WMo₂SSe₅ (space group Cm, No. 8), free-standing 2D crystal, layer number N = 1 | HSE06+D3 | cleavage energy: 0.35 J/m²
TaPtCu₄ (space group F4̄3m, No. 216) | PET-OMAD-S (machine-learned potential) | formation energy: -0.23 eV per atom
CaIrCoSi₂ (space group I4̄m2, No. 119), neutral Ca-on-Ir antisite defect, 25-atom supercell | r2SCAN | density of states within about 0.4 eV of the Fermi level: 0.489 states/eV per atom
nevskite (BiSe) (space group P-3m1), Ag substituting for Bi (site 2 of 3), 1 in 18 | MACE-MPA-0+D3(BJ) (machine-learned potential) | substitution energy: 0.78 eV
LaFe₃Ge₂ (space group P6₃/mmc, No. 194), neutral interstitial O atom, 36-atom supercell, elemental reference states | PBEsol (remark: doubtful: the cell isn't fully relaxed) | formation energy: -2.77 eV
NiAg2Al4 (space group I4mm), neutral Al vacancy (next to 4 Ni), 35-atom cell | LDA | density of states within about 0.4 eV of the Fermi level: 0.398 states/eV per atom
Pd₄Au (space group Immm, No. 71) | PBEsol | density of states within about 0.2 eV of the Fermi level: 1.809 states/eV per atom | shear modulus (Hill average): 47.37 GPa | Young's modulus (Hill average): 131.6 GPa | Poisson's ratio (Hill average): 0.389 | longitudinal speed of sound in a polycrystal: 4.357 km/s | transverse speed of sound in a polycrystal: 1.855 km/s
TiRhPtZn (space group I-4m2) | MACE-MPA-0 (machine-learned potential) | shear modulus (Hill average): 77.77 GPa | Young's modulus (Hill average): 206.0 GPa | elastic constant C11: 263.2 GPa | elastic constant C12: 168.6 GPa | elastic constant C13: 155.8 GPa | elastic constant C33: 270.8 GPa
ScIrCoB₂ (space group I4̄m2, No. 119), neutral Sc monovacancy, 25-atom supercell, elemental reference states | MACE-MPA-0 (machine-learned potential) | formation energy: 3.71 eV
In₂Ga₂P₃As (space group P3m1, No. 156) | HSE06 | calculated band gap: 0.96 eV
KCrOsO₆ (space group P312, No. 149) | HSE06 (remark: not the ground state) | largest spin moment on one atom: 2.368 μB
Zr4I4Br3Cl (space group P1) | r2SCAN+D3(BJ) | bulk modulus: 25 GPa
ZrTiN₂ (space group P4mm, No. 99), C substituting for N (site 1 of 8), dopant: C, 12.5% | r2SCAN+D3(BJ)-ATM | density of states within about 0.4 eV of the Fermi level: 0.393 states/eV per atom
Y₄N₂S₂Se (space group C2/m, No. 12) | HISS | mean electron effective mass: 0.93 electron masses
VPtS₄ (space group C2/m, No. 12), neutral Pt monovacancy, 36-atom supercell, elemental reference states | r2SCAN+D3(BJ) | formation energy: 3.64 eV
Zr₂MoW₃O₁₆ (space group P1, No. 1) | PBEsol | formation energy: -2.51 eV per atom
Lu₂O₃ (space group R3̄c, No. 167), N substituting for O, 1 in every 18 substituted | r2SCAN+D4 | substitution energy: 5.53 eV
Ta₅Mo₃ (space group Pmm2, No. 25), W substituting for Mo (next to 2 Mo and 6 Ta), 1 in every 12 substituted | r2SCAN | density of states within about 0.4 eV of the Fermi level: 0.870 states/eV per atom
Fe₂As₂TeSe (space group P1̄, No. 2) | mBEEF (remark: doubtful: it includes the strain energy of another functional's geometry) | formation energy: -0.27 eV per atom
IrPt₈ (1 1 0) (space group I4/mmm, No. 139), 11.7 Å thick layer | optB88-vdW | surface energy: 2.15 J/m²
Sc₂Te₃ (112̄0) (space group R3̄, No. 148), 10.6 Å thick layer | LDA | electron affinity: 5.11 eV
Pd3Au3Ag3In5Sn (space group R3) | PBEsol | volume: 19.5 Å³ per atom
NbVS₄ (space group C2/m, No. 12) | HSE06+D3(BJ) | largest spin moment on one atom: 1.420 μB
K₂AlF₆ (112̄0) (space group P3̄m1, No. 164), 11.2 Å thick layer | PBEsol | work function: 8.24 eV